DFT results

1. InGaN2 (space group P-6m2): GFN1-xTB (tight binding) volume 15 Å³ per atom
2. BaPbZr2O6 (space group Pmm2), +1% uniaxial strain along [010]: SevenNet-0 (machine-learned potential) volume 15 Å³ per atom
3. titanium(IV) sulfide (TiS2) (space group P-3m1, trigonal), in the TiSe2 lattice: optB88-vdW (remark: without LO-TO splitting) highest zone-center phonon frequency 311 cm⁻¹
4. GaAlPSb (space group P3m1), +1.12% shear strain between [1-100] and [0001]: MACE-MPA-0 (machine-learned potential) (remark: without LO-TO splitting) highest zone-center phonon frequency 407 cm⁻¹
5. wurtzite boron phosphide: PBEsol lowest optical phonon at the zone centre (negative if imaginary) 209.6 cm⁻¹, mean electronic relative permittivity 9.290 [experiment: BP (F-43m): electronic permittivity = 7.8 (300 K)]
6. Mo2SeTe3 (space group Pm, monoclinic): PBE+D3(BJ) density of states within about 0.4 eV of the Fermi level 0.368 states/eV per atom
7. ZrSnS4 (space group P-3m1, trigonal): PBE+D3(BJ) bulk modulus 37 GPa
8. tetragonal lanthanum vanadate (space group I4_1/amd, tetragonal): r²SCAN mean electron effective mass 1.24 electron masses
9. Sn5S3Se7 (space group Cm, monoclinic): HSE06@PBE calculated smallest direct gap 1.398 eV
10. KLaMg2O4 (space group P4/mmm), +3% biaxial strain in the (001) plane, other dimensions held: PBEsol (remark: doubtful) hole mass (harmonic mean over directions) 1.579 m_e
11. GeSi2O6 (space group C2, monoclinic): SevenNet-l3i5 (machine-learned potential) volume 14 Å³ per atom
12. Eu2MnZn4 (space group P4/nmm, tetragonal): PBE+U net magnetic moment 1.6 μB per atom